DFT results

With DFT-LDA, we obtain for ordered FeRu2In0.5Ga0.5 (P4/mmm) a heat of formation of 0.07 eV per atom.
With PET-OMat-S (machine-learned potential), we obtain for ordered Sr2Ir2GaSi0.5Ge0.5 (I4mm) a heat of formation of -0.59 eV per atom.
Calculations on Sr2AgO2Br (R-3m) with DFT (PBEsol) yield a heat of formation of -2.07 eV per atom.
Calculations on Li9Zn2 (C2/m) with DFT (PBEsol) yield a heat of formation of -0.05 eV per atom.